DFT results

- As1 Bi2 O10 P1 Pb2 (P1): BLYP (remark: doubtful: it includes the strain energy of another functional's geometry) enthalpy of mixing ΔH_mix from the P1̄ end members PbBiPO₅ and PbBiAsO₅ 3.878 meV/atom